DFT results

[rSCAN] Ti₆CN₅ (P3̄1m, no. 162): electronic density of states near the Fermi level (within about 0.4 eV) = 0.329 states/eV per atom
[optB88-vdW] ordered Sn₀.₅Ge₀.₂₅Si₀.₂₅ (P3m1, no. 156): electronic density of states near the Fermi level (within about 0.2 eV) = 0.164 states/eV per atom
[PET-OMat-S (machine-learned potential)] NaGdSe₂ (R3̄m, no. 166), biaxially strained by -2.4% in the (0001) plane: min. optical phonon freq. at Γ (imag. as negative) = 106.1 cm^-1
[HISS] LaAl2Si2 (P-3m1), +3% biaxial strain in the (0001) plane: computed band gap Eg = 0.00 eV
[HISS] CsRbK2I4 (P2/m) (remark: without LO-TO splitting): highest-frequency Γ mode without LO–TO splitting = 109 cm^-1
[PET-OMat-S (machine-learned potential)] Pt₂Ga₂Al (P3̄m1, no. 164): isotropic shear modulus μ (Hill approximation) = 49.96 GPa, VRH Young's modulus = 133.4 GPa, c11 = 191.9 GPa, c12 = 94.39 GPa, c13 = 105.5 GPa, c33 = 227.3 GPa
[DFT (LDA)] TaWAl₂ (Pm, no. 6): V/N = 15.3 A^3/atom
[DFT (r2SCAN)] MgSnSe₂ (P3̄m1, no. 164): V/N = 24.3 A^3/atom
[optB88-vdW] ZrNbWPd (Immm, no. 71), uniaxial [010] strain of +2%: electronic density of states near the Fermi level (within about 0.2 eV) = 0.833 states/eV per atom
[vdW-DF-cx] ordered Si₀.₅Ge₀.₅ (P6₃/mmc, no. 194): electronic density of states near the Fermi level (within about 0.2 eV) = 0.349 states/eV per atom, average band velocity magnitude at EF = 11.70 10⁵ m/s, relative energy vs. the sphalerite-type polymorph = 271.2 meV/atom
[DFT-PBEsol] Ti₄AuCu (P4/mmm, no. 123): bulk modulus K = 142 GPa
[DFT-PBEsol] Ga₃PNSb (Cm, no. 8): electronic density of states near the Fermi level (within about 0.4 eV) = 0.184 states/eV per atom, isotropic shear modulus μ (Hill approximation) = 32.64 GPa, VRH Young's modulus = 85.42 GPa, maximum zone-centre vibrational frequency of the computational cell = 547.5 cm^-1, polycrystalline Poisson's ratio ν (Hill average) = 0.308, polycrystalline longitudinal sound velocity = 4.677 km/s
[DFT (r2SCAN)] HfSe (P63/mmc): V/N = 19.2 A^3/atom
[DFT (LDA)] SrCd₅ (P6/mmm, no. 191) (remark: without LO-TO splitting): highest-frequency Γ mode without LO–TO splitting = 161 cm^-1
[MACE-MPA-0 (machine-learned potential)] LaAuCuGa (R3m, no. 160): c44 = 25.69 GPa, polycrystalline Poisson's ratio ν (Hill average) = 0.346, polycrystalline longitudinal sound velocity = 3.421 km/s, speed of sound (shear waves, polycrystal) = 1.661 km/s, ΘD (elastic) = 199.6 K
[PET-OMAD-S (machine-learned potential)] SrCa3Hg8 (Cm): ΔEf = -0.55 eV atom⁻¹
[rVV10] Sn2AsPS6 (R3): orientationally averaged effective hole mass (harmonic average) = 0.911 m_0, isotropic shear modulus μ (Hill approximation) = 6.43 GPa, VRH Young's modulus = 17.80 GPa, maximum zone-centre vibrational frequency of the computational cell = 519.4 cm^-1, polycrystalline Poisson's ratio ν (Hill average) = 0.385
[HSE12s] Cd3BeSe4 (R3m): V/N = 25.9 A^3/atom
[AM05] Mg₂SnO₄ (Pbam, no. 55): computed min. direct gap = 3.062 eV
[DFT (r2SCAN)] Ag₂GaAlO₄ (Pmma, no. 51): V/N = 11.5 A^3/atom
[PET-OMAD-S (machine-learned potential)] RbLiGa2S4 (I-4): min. optical phonon freq. at Γ (imag. as negative) = 61.59 cm^-1
[DFT-PBEsol] Ti₂TaPd₃Ge₃ (Amm2, no. 38): min. optical phonon freq. at Γ (imag. as negative) = 95.32 cm^-1
[PET-OMat-S (machine-learned potential)] RhCu₂ (I4/mmm, no. 139): ΔEf = 0.07 eV atom⁻¹
[SevenNet-0 (machine-learned potential)] Ga2Al3As5 (Cm), -1.6% uniaxial strain along [100]: V/N = 23.4 A^3/atom
[DFT-PBEsol] YPd₅Ga (P4/mmm, no. 123), same cell size and shape as YPd₅Si: phonon-induced electrical resistivity parallel to the basal plane at 300 K = 9.350 uOhm cm, c-axis ρe-ph at 300 K = 10.96 uOhm cm, λep = 0.147, electron MFP at 300 K = 18.36 nm
[hybrid DFT (HSE06)] ordered TiSi₀.₅Ge₀.₅ (Cmmm, no. 65) (remark: doubtful: it includes the strain energy of another functional's geometry): ΔEf = -0.54 eV atom⁻¹
[PET-OMat-S (machine-learned potential)] FePtNi (I4mm, no. 107), biaxially strained by +2.4% in the (110) plane: strain energy per atom = 9.502 meV/atom, average in-plane stress (tensile positive) = 4.694 GPa
[PET-MAD-S 1.6+D3(BJ) (machine-learned potential)] Be₃HgS₃Se (R3m, no. 160): ΔEf = -0.85 eV atom⁻¹
[DFT (r2SCAN)] AuMnS2 (R-3m), on the lattice of AuCoS2 (remark: doubtful: the cells may be in different spin or electronic states, so their differences needn't come from the stated change): electronic density of states near the Fermi level (within about 0.2 eV) = 0.173 states/eV per atom
[DFT-PBEsol] VNi2Al2Ga (I4/mmm): polycrystalline longitudinal sound velocity = 6.343 km/s, speed of sound (shear waves, polycrystal) = 3.283 km/s, ΘD (elastic) = 472.8 K
[DFT-PBEsol] MoWSe6 (C2/m): bulk modulus K = 92 GPa
[DFT-PBEsol] Al₂ZrO₅ (Cmcm, no. 63), biaxially strained by +1% in the (001) plane (remark: doubtful: two programs disagree under PBEsol): static relative permittivity = 23.0